First-principles data

r2SCANh run on B16BiAs8P7 (space group I-4) finished: net moment = 0.00 μB per atom
DFT (r2SCAN) run on Li2Zn2TeO6 (space group C2/m) finished: net moment = 0.00 μB per atom